According to r2SCAN meta-GGA, Mo3P4O14 in P-1, No. 2 has an E_form of -2.1 eV atom⁻¹.
According to r2SCAN meta-GGA, CuBa4Li3As4 in P6_3/mmc, No. 194 has an E_form of -1.1 eV atom⁻¹.
At the r2SCAN meta-GGA level, Al7Co17Ti8 in Fm-3m, No. 225 shows an E_form of -0.5 eV atom⁻¹.
At the r2SCAN meta-GGA level, KNa2CaPd6B2 in P6/mmm shows an E_form of -0.4 eV atom⁻¹.
According to r2SCAN meta-GGA, Zr4GaSb in P-6m2 has an E_form of -0.6 eV atom⁻¹.
At the r2SCAN meta-GGA level, La2YO4Br in P4/mmm shows an E_form of -3.5 eV atom⁻¹.
According to r2SCAN+rVV10, PaLa2 in I4/mmm, No. 139 has an E_form of 0.1 eV atom⁻¹.
According to DFT (PBEsol), Ta2Cu3O8 in P-1, No. 2 has an E_form of -1.8 eV atom⁻¹.
According to r2SCAN meta-GGA, Au12Ti28Si2C21 in P-1, No. 2 has an E_form of -0.8 eV atom⁻¹.
At the r2SCAN meta-GGA level, Sr3Sn2O7 in Cmcm shows an E_form of -2.6 eV atom⁻¹.
At the DFT (PBEsol) level, WTaBC in Cmcm, No. 63 shows an E_form of -0.6 eV atom⁻¹.
At the r2SCAN meta-GGA level, PdLaSe in P4/nmm, No. 129 shows an E_form of -1.5 eV atom⁻¹.
At the r2SCAN meta-GGA level, Ni23ReSi8 in P4/mmm, No. 123 shows an E_form of -0.4 eV atom⁻¹.
At the r2SCAN meta-GGA level, BaNb2WO6 in P-62m shows an E_form of -2.7 eV atom⁻¹.
At the r2SCAN+rVV10 level, Sn6Mg2Na4B9N9Se10S6 in P-6m2, No. 187 shows an E_form of -1.0 eV atom⁻¹.
According to r2SCAN meta-GGA, Pd4Cu3Al9 in P-3m1 has an E_form of -0.6 eV atom⁻¹.
According to r2SCAN meta-GGA, Ta2Ti5Si2N10 in R-3m, No. 166 (spin-paired calculation) has an E_form of -1.6 eV atom⁻¹.
According to r2SCAN meta-GGA, Ta4W2AuTe in Cmcm has an E_form of -0.1 eV atom⁻¹.
At the HSE06 hybrid DFT level, Zn12Sr5TlO18 in Pm, No. 6 shows an E_form of -1.8 eV atom⁻¹.
At the r2SCAN+U level, PdTiO3 in R-3 shows an E_form of -2.0 eV atom⁻¹.
At the r2SCAN+U level, TiCuO3 in P-1, No. 2 shows an E_form of -2.3 eV atom⁻¹.
According to r2SCAN meta-GGA, Sn5Rh2NaK in I4/mcm, No. 140 has an E_form of -0.3 eV atom⁻¹.
According to r2SCAN meta-GGA, GdTiNbO6 in P21/c has an E_form of -3.4 eV atom⁻¹.
At the r2SCAN meta-GGA level, ordered Ga0.125Al0.875Sb in P3m1, No. 156 shows an E_form of -0.3 eV atom⁻¹.